bare Ru(0001) surface, band of the bend of CH bonded to two C and Ru (mixed with the C-C stretch of CH bonded to two C and Ru; the 3rd highest in wavenumber of 6 such; 3 modes per cell) at the reacting site after the step RuCp2 → C10H9Ru* + H* (RuCp2 dissociates at a C-H bond of a ring), 1.0 nm² cell by rev-vdW-DF2 (remark: not checked against measurements; the product may have lower forms) => infrared intensity (per cell, field normal to the surface) 0.4 km/mol
AlN(101̄0) surface with one NH₂ bonded to each topmost Al atom and one H to each topmost N atom, reaction N-AlMe(OiPr)* + NH2 → N-Al(OiPr)(CH2)* + NH3 (hydrogen abstraction by a radical; following N-H* + AlMe2(OiPr) → N-AlMe(OiPr)* + CH4; the grafted Al is bonded to one N and one NH2 of the surface), 0.93 nm² cell by HSE06-D3(BJ)//r²SCAN+rVV10 (remark: not checked against measurements) => adsorption energy before reaction (negative if bound) -0.36 eV